First-principles data

Q: What does r2SCAN give for an Al dangling bond backed by three N, with the Al replaced by Zn, near the Si₃N₄/polar Al₀.₂₅Ga₀.₇₅N interfaces (0.7 Å from interface 1 on the Al₀.₂₅Ga₀.₇₅N side, metal-face Al₀.₂₅Ga₀.₇₅N(0001) in contact with Si₃N₄) (remark: one site in one model; shallow levels aren't counted)?
A: The equilibrium defect charge state across the full band gap of Al₀.₂₅Ga₀.₇₅N is 0.00 e.